TbMnSi [Pnma] by r2SCAN -> mean imaginary part of the interband dielectric function from 800 to 2500 nm 27
Cu5Au5Zn2 [C2/m] by r2SCAN -> mean imaginary part of the interband dielectric function from 800 to 2500 nm 31
AgGe2SiP4 [Fmm2] by r2SCAN -> mean imaginary part of the interband dielectric function from 800 to 2500 nm 3.5
BaPd5Ga3 [Cmcm] by r2SCAN -> mean imaginary part of the interband dielectric function from 800 to 2500 nm 41
LaInGe2 [P42mc] by r2SCAN -> mean imaginary part of the interband dielectric function from 800 to 2500 nm 40
V2Ga5 [P4/mbm] by r2SCAN -> mean imaginary part of the interband dielectric function from 800 to 2500 nm 31
Ca2YHfAs4 [P2/m] by r2SCAN -> mean imaginary part of the interband dielectric function from 800 to 2500 nm 13
CaFe2Si2B [P4/mmm] by r2SCAN -> mean imaginary part of the interband dielectric function from 800 to 2500 nm 26